DFT results

According to TM, the (110) facet of CdSn4Se5 (I4/m, No. 87) (13.2 Å slab) (remark: doubtful: it includes the strain energy of another functional's geometry) has a surface energy σ of 0.29 J m-2.
According to DFT (r2SCAN), the (001) facet of WInO4 (P21/c, No. 14) (10.6 Å slab) has a surface energy σ of 0.55 J m-2.